HgMgZnS3 [Cm]
functional: GGA-PBEsol
VRH shear modulus G: 19.90 GPa
VRH Young's modulus: 54.03 GPa
highest Gamma-point phonon wavenumber of the calculated cell: 355.0 cm-1
enthalpy of mixing ΔH_mix from the R3m end members HgZn2S3 and HgMg2S3: 5.420 meV atom⁻¹
Poisson's ratio (Voigt–Reuss–Hill average): 0.358
vL (polycrystal): 4.328 km/s

CuGaSTe [I2_12_12_1]
functional: GGA-PBEsol
VRH shear modulus G: 29.82 GPa
VRH Young's modulus: 78.10 GPa
Poisson's ratio (Voigt–Reuss–Hill average): 0.309
vL (polycrystal): 4.449 km/s
transverse wave speed cT in a polycrystalline solid: 2.337 km/s

SrGdAu2Ga2 [P-3m1]
functional: MACE-MPA-0 (machine-learned potential)
VRH shear modulus G: 28.29 GPa
VRH Young's modulus: 72.10 GPa
elastic stiffness constant C11: 115.0 GPa
elastic stiffness constant C12: 46.76 GPa
elastic stiffness constant C13: 30.52 GPa
elastic stiffness constant C33: 62.35 GPa

Ta2TiMo9 [Immm]
functional: PET-OMat-S (machine-learned potential)
VRH shear modulus G: 84.79 GPa
VRH Young's modulus: 226.4 GPa
highest Gamma-point phonon wavenumber of the calculated cell: 275.5 cm-1
enthalpy of mixing ΔH_mix from the Fm-3m end members TaMo3 and TiMo3: -3.110 meV atom⁻¹
Poisson's ratio (Voigt–Reuss–Hill average): 0.335
vL (polycrystal): 5.592 km/s

BaCuSb [P-6m2]
functional: DFT-LDA
VRH shear modulus G: 32.78 GPa
VRH Young's modulus: 82.26 GPa
elastic stiffness constant C11: 112.9 GPa
elastic stiffness constant C12: 44.99 GPa
elastic stiffness constant C13: 27.89 GPa
elastic stiffness constant C33: 84.82 GPa

Si2SO3 [C2]
functional: PET-OMAD-S (machine-learned potential)
VRH shear modulus G: 27.98 GPa
VRH Young's modulus: 62.47 GPa
highest Gamma-point phonon wavenumber of the calculated cell: 1040 cm-1
enthalpy of mixing ΔH_mix from the I-42d end members SiS2 and SiO2: 55.40 meV atom⁻¹
Poisson's ratio (Voigt–Reuss–Hill average): 0.116
vL (polycrystal): 5.337 km/s

Cd5HgS4Se2 [P3m1]
functional: PET-OMAD-S+D3(BJ) (machine-learned potential)
VRH shear modulus G: 14.04 GPa
VRH Young's modulus: 39.14 GPa
elastic stiffness constant C11: 81.11 GPa
elastic stiffness constant C12: 55.97 GPa
elastic stiffness constant C13: 45.98 GPa
elastic stiffness constant C33: 94.73 GPa

LaZnGa [Imm2]
functional: PET-MAD-S 1.6 (machine-learned potential)
VRH shear modulus G: 24.49 GPa
VRH Young's modulus: 59.11 GPa
highest Gamma-point phonon wavenumber of the calculated cell: 171.1 cm-1
Poisson's ratio (Voigt–Reuss–Hill average): 0.207
vL (polycrystal): 3.148 km/s
transverse wave speed cT in a polycrystalline solid: 1.913 km/s

Ba2ZnIn [P4/mmm]
functional: PET-OMat-S (machine-learned potential)
VRH shear modulus G: 10.13 GPa
VRH Young's modulus: 26.48 GPa
elastic stiffness constant C11: 41.50 GPa
elastic stiffness constant C12: 8.13 GPa
elastic stiffness constant C13: 18.41 GPa
elastic stiffness constant C33: 33.46 GPa

Ta2Ni3Rh [R-3m]
functional: HSE06 hybrid DFT
VRH shear modulus G: 93.23 GPa
VRH Young's modulus: 248.4 GPa
elastic stiffness constant C11: 406.2 GPa
elastic stiffness constant C12: 186.4 GPa
elastic stiffness constant C13: 191.5 GPa
elastic stiffness constant C33: 295.7 GPa

LiBa2CuBi2 [P-6m2]
functional: GGA-PBEsol
VRH shear modulus G: 25.28 GPa
VRH Young's modulus: 61.53 GPa
elastic stiffness constant C11: 78.28 GPa
elastic stiffness constant C12: 20.83 GPa
elastic stiffness constant C13: 21.67 GPa
elastic stiffness constant C33: 48.92 GPa

CaZnGe [P4/nmm]
functional: PET-MAD-S 1.6 (machine-learned potential)
VRH shear modulus G: 35.35 GPa
VRH Young's modulus: 87.59 GPa
elastic stiffness constant C11: 106.2 GPa
elastic stiffness constant C12: 25.77 GPa
elastic stiffness constant C13: 37.78 GPa
elastic stiffness constant C33: 88.67 GPa